LuOs2Si2 (space group I4/mmm) was studied in GGA-PBE, where its average DOS within approximately ±0.2 eV of the Fermi level equals 0.604 states/eV per atom, its direction-averaged Drude plasma frequency equals 4.692 eV, its Drude ħω_p (ab-plane component) equals 4.417 eV, its Drude plasma energy ħω_p along the c axis equals 5.199 eV, its ⟨ρλ⟩ (orientational average) equals 11.70 10⁻¹⁶ Ω m² and its (ρλ)_ab equals 13.19 10⁻¹⁶ Ω m².

Fe4CuNi2 (space group R-3m) was studied in WC, where its average DOS within approximately ±0.2 eV of the Fermi level equals 1.054 states/eV per atom, its spin polarisation near the Fermi level equals -66.98 % and its maximum atom-resolved spin moment equals 2.708 μB.

ordered Sn0.5Ge0.5 (space group C2/m) (+4.5% equibiaxial strain in (010)) was studied in DFT-LDA, where its average DOS within approximately ±0.2 eV of the Fermi level equals 0.445 states/eV per atom, its strain energy equals 17.97 meV/atom and its ⟨σ∥⟩ (tension positive) equals -0.014 GPa.

Within GGA-PBEsol, BVSi2 (space group R3m) (under 8 GPa) is found to have an average DOS within approximately ±0.2 eV of the Fermi level of 0.440 states/eV per atom and an average electron speed at the Fermi level of 4.742 10⁵ m/s.

ordered Hf0.5Zr0.25Ti0.25N (space group P2/m) (+2% equibiaxial strain in (100)) was studied in GGA-PBEsol, where its average DOS within approximately ±0.2 eV of the Fermi level equals 0.357 states/eV per atom and its ⟨σ∥⟩ (tension positive) equals 9.569 GPa.

ordered Si0.5Sn0.5 (space group I-4m2) was studied in optB88-vdW, where its average DOS within approximately ±0.2 eV of the Fermi level equals 0.447 states/eV per atom and its average electron speed at the Fermi level equals 11.86 10⁵ m/s.

Ru4CuAl5 (space group P-6m2) (on the lattice of Ag4CuAl5) was studied in DFT-LDA, where its average DOS within approximately ±0.2 eV of the Fermi level equals 0.696 states/eV per atom.

Ti3P2S3 (space group P-62m) (-1.5% equibiaxial strain in (0001)) was studied in r²SCAN, where its average DOS within approximately ±0.2 eV of the Fermi level equals 0.217 states/eV per atom.

Within LAK, PbBi (space group Pm-3m) is found to have an average DOS within approximately ±0.2 eV of the Fermi level of 0.671 states/eV per atom and an average electron speed at the Fermi level of 9.949 10⁵ m/s.

Within r2SCAN+rVV10, ZrNbSi2 (space group Pmm2) (keeping the TiNbSi2 lattice) is found to have an average DOS within approximately ±0.2 eV of the Fermi level of 0.466 states/eV per atom and an average electron speed at the Fermi level of 5.931 10⁵ m/s.

Within PBE+D3(BJ), GeSSe (space group P3m1) (+2% [11-20] uniaxial strain, lateral dimensions fixed) is found to have an average DOS within approximately ±0.2 eV of the Fermi level of 0.210 states/eV per atom, a strain energy of 2.943 meV/atom and an axial stress under uniaxial loading (tensile positive) of 2.261 GPa.

HfTe2 (space group P-3m1) was studied in PBE+D3(BJ), where its average DOS within approximately ±0.2 eV of the Fermi level equals 0.297 states/eV per atom and its average electron speed at the Fermi level equals 5.122 10⁵ m/s.

YCd3 (space group Fm-3m) was studied in WC, where its average DOS within approximately ±0.2 eV of the Fermi level equals 0.325 states/eV per atom and its average electron speed at the Fermi level equals 8.172 10⁵ m/s.

ScBiFe2O6 (space group R3) (-4.5% equibiaxial strain in (0001)) was studied in DFT-LDA (remark: doubtful: the run may have ended in a false, metastable or unconverged electronic or spin state), where its average DOS within approximately ±0.2 eV of the Fermi level equals 0.590 states/eV per atom, its spin polarisation near the Fermi level equals -54.01 %, its maximum atom-resolved spin moment equals 3.121 μB, its strain energy equals 44.82 meV/atom and its ⟨σ∥⟩ (tension positive) equals -15.15 GPa.

TiNbGe2Si2 (space group C2) (-0.5% uniaxial strain along [100]) was studied in GGA-PBE, where its average DOS within approximately ±0.2 eV of the Fermi level equals 0.274 states/eV per atom.

Within GGA-PBEsol, TaMoS4 (space group P-6m2) is found to have an average DOS within approximately ±0.2 eV of the Fermi level of 0.390 states/eV per atom.

Within DFT-LDA, ReMoS4 (space group P-6m2) is found to have an average DOS within approximately ±0.2 eV of the Fermi level of 0.560 states/eV per atom.

Within r²SCAN, Ba2BiTaO6 (space group P4/mmm) is found to have an average DOS within approximately ±0.2 eV of the Fermi level of 0.089 states/eV per atom.

Ni2MnGa (space group I4/mmm) ([100] axis strained uniaxially by -1.5%) was studied in GGA-PBEsol, where its average DOS within approximately ±0.2 eV of the Fermi level equals 0.426 states/eV per atom, its average electron speed at the Fermi level equals 4.491 10⁵ m/s, its spin polarisation near the Fermi level equals 13.38 %, its maximum atom-resolved spin moment equals 3.107 μB, its strain energy equals 1.071 meV/atom and its axial stress under uniaxial loading (tensile positive) equals -1.907 GPa. In experiments on unstrained Ni2MnGa (Fm-3m), the ordered moment is 3.05 μB (for Mn, 220 K, powder neutron diffraction).

Au (space group Fm-3m) was studied in PBE+SOC, where its average DOS within approximately ±0.2 eV of the Fermi level equals 0.308 states/eV per atom and its average electron speed at the Fermi level equals 12.70 10⁵ m/s.

Within GGA-PBEsol, Cu2SeTe (space group P-6m2) is found to have an average DOS within approximately ±0.2 eV of the Fermi level of 0.541 states/eV per atom and an average electron speed at the Fermi level of 6.849 10⁵ m/s.

Within GGA-PBEsol, TaSi3Ge4 (space group P-43m) is found to have an average DOS within approximately ±0.2 eV of the Fermi level of 0.438 states/eV per atom.

Within DFT-LDA, a two-dimensional crystal of WReS2Se2 is found to have an average DOS within approximately ±0.2 eV of the Fermi level of 0.452 states/eV per atom.

Within optB86b-vdW, ordered Sn0.5Ge0.5Te2 (space group P-3m1) (remark: doubtful) is found to have an average DOS within approximately ±0.2 eV of the Fermi level of 0.771 states/eV per atom.

Ta3NbN4 (space group Pmm2) was studied in GGA-PBEsol, where its average DOS within approximately ±0.2 eV of the Fermi level equals 0.046 states/eV per atom.

SnZrWS6 (space group P3m1) was studied in rev-vdW-DF2, where its average DOS within approximately ±0.2 eV of the Fermi level equals 0.226 states/eV per atom.

ZrSe2 (space group P-3m1) (on the lattice of PtSe2) was studied in PBE+D3(BJ), where its average DOS within approximately ±0.2 eV of the Fermi level equals 0.195 states/eV per atom and its average electron speed at the Fermi level equals 4.170 10⁵ m/s.

Pb2RuTaO6 (space group P4/mmm) was studied in GGA-PBE, where its average DOS within approximately ±0.2 eV of the Fermi level equals 0.343 states/eV per atom, its spin polarisation near the Fermi level equals -30.57 % and its maximum atom-resolved spin moment equals 0.543 μB.

Within DFT-LDA, CeC (space group Fm-3m) is found to have an average DOS within approximately ±0.2 eV of the Fermi level of 0.833 states/eV per atom and an average electron speed at the Fermi level of 3.119 10⁵ m/s.

alpha-Zr (space group P63/mmc) was studied in DFT-LDA, where its average DOS within approximately ±0.2 eV of the Fermi level equals 1.032 states/eV per atom and its average electron speed at the Fermi level equals 3.378 10⁵ m/s.

hexagonal ReB2 (space group P63/mmc) was studied in GGA-PBEsol, where its average DOS within approximately ±0.2 eV of the Fermi level equals 0.211 states/eV per atom, its direction-averaged Drude plasma frequency equals 6.109 eV, its Drude ħω_p (ab-plane component) equals 4.545 eV, its Drude plasma energy ħω_p along the c axis equals 8.404 eV, its ⟨ρλ⟩ (orientational average) equals 10.86 10⁻¹⁶ Ω m² and its (ρλ)_ab equals 17.32 10⁻¹⁶ Ω m².

Within rev-vdW-DF2, PbSiCSn (space group P3m1) is found to have an average DOS within approximately ±0.2 eV of the Fermi level of 0.302 states/eV per atom.